Computed values

r2SCAN+rVV10 run on wurtzite Al0.67Sc0.33N(0001) film sandwiched between Ti-terminated TiN(111) electrodes under short-circuit conditions, 8 cation planes thick, ordered alloy with zigzag chains of the rarer cation, rock-salt TiN strained to fit the film, abrupt single-domain model, with Mo in place of the metal of the electrode's first plane at its top interface, at the bottom electrode (remark: this method missed its lab check; the electrode is strained by up to 5.6%; an electrode reconstructed; includes any change in the interface's bonding) finished: electron barrier change ΔΦn upon polarization switching (away from the electrode minus toward it) = -1.03 eV, effective screening length of the electrodes = -0.040 Å